hexagonal Si₅C (space group #187), neutral V_C, 36-atom cell by PBEsol => near-Fermi-level density of states (DOS, window half-width ≈ 0.4 eV) 0.225 states/eV per atom